Simulation summary

crystal	space group	case	functional	calculated lowest direct band-gap energy E_dir [eV]
Mg2 O3 Zn1	P-3m1	(0001) plane strained biaxially by -1%	WC	3.486
ordered W0.75Mo0.25O3	P4	uniaxially strained by +2% along [001]	PBE0@PBE	3.051